compound; symmetry; functional; result
Ca₂MnP₂; Ibam, no. 72; r2SCAN meta-GGA; V/N 22.1 Å³/atom
Ca2UN3; Immm; HSE06 hybrid DFT; calculated minimum vertical gap between the valence and conduction bands 2.51 eV
LaNi₄As₃; P4/mmm, no. 123; r2SCAN meta-GGA; N(EF) 0.77 per eV per atom
Y₂Pd₃ZnGa₄; P-4m2, no. 115; r2SCAN meta-GGA; formation enthalpy -0.76 eV atom⁻¹
TlCeTe₂; R-3m, no. 166; r²SCAN+rVV10; highest spin moment in any atom-centred sphere 1.05 μ_B
YPdPtAg; Pmmm, no. 47; r2SCAN meta-GGA; "mean Bader basin volume V_Bader of Y 13.2 Å^3; mean Bader basin volume V_Bader of Pd 18.8 Å^3; mean Bader basin volume V_Bader of Pt 22.2 Å^3; mean Bader basin volume V_Bader of Ag 17.4 Å^3"
NbPt₂Cu; Pmmn, no. 59; r2SCAN meta-GGA; "colour parameter L* 79; a* -2; color parameter b* 2; C* (CIELAB color) 3"
Ca₅AgAl₂; I4/mcm, no. 140; r2SCAN meta-GGA; "imaginary part of the interband dielectric function at 3 eV 2.0; imaginary part of the interband dielectric function at 5 eV 4.1"
Mg₂O(SO₄); C2/m, no. 12; r2SCAN meta-GGA; "single-crystal elastic constant C11 116 GPa; single-crystal elastic constant C12 31.3 GPa; single-crystal elastic constant C13 42.3 GPa; single-crystal elastic constant C22 190 GPa; single-crystal elastic constant C23 42.5 GPa; single-crystal elastic constant C33 165 GPa"
Na₅VCl₈; Cmmm, no. 65; r²SCAN+SOC; "magnetocrystalline anisotropy constant 0.0004 MJ/m³; magneto-crystalline anisotropy energy E_MCA 0.0009 meV per magnetic atom; spin-only magnetisation 0.07 T"
AgPdF₄; P2₁/c, no. 14; r2SCAN meta-GGA; "mh* at 14° from [101] 2.0 mₑ; b-axis hole mass mh,b 4.7 mₑ; mh* at 12° from [10−1] 7.9 mₑ"
Y2Ni4PtGe3; P-4m2; r2SCAN meta-GGA; "bare intraband plasma frequency ħω_p 4.44 eV; smallest principal Drude plasma energy ħω_p 3.08 eV; lowest bulk plasmon energy 15.71 eV; plasmonic quality factor −ε1/ε2 at 633 nm 0.30; solar absorptance αs (opaque) 39 %; VLT (10 nm film) 31 %"
Sr₂BiFeO₅; Cmc2₁, no. 36; r²SCAN+U; me* 27.00 mₑ
MgGa₂SnO₆; R3, no. 146; r2SCAN meta-GGA; "mean Bader basin volume V_Bader of Mg 4.7 Å^3; mean Bader basin volume V_Bader of Ga 7.3 Å^3; mean Bader basin volume V_Bader of Sn 9.9 Å^3; mean Bader basin volume V_Bader of O 12.5 Å^3"
Cu2SiSe3; Cc; r2SCAN meta-GGA; "single-crystal elastic constant C11 124 GPa; single-crystal elastic constant C12 48.8 GPa; single-crystal elastic constant C13 42.0 GPa; single-crystal elastic constant C22 127 GPa; single-crystal elastic constant C23 44.8 GPa; single-crystal elastic constant C33 124 GPa"
Fr₂TeBr₄Cl₂; I4/mmm, no. 139; r²SCAN+rVV10; "energy above the ground-state hull 3 meV/atom; crystallographic density Dx 5.04 g cm⁻³; DFT+SOC formation energy -1.338 eV atom⁻¹"